DFT results

DFT (r2SCAN) run on Cr3Si-type Nb3Si, (210) surface plane finished: γ_surf = 2.2 J m-2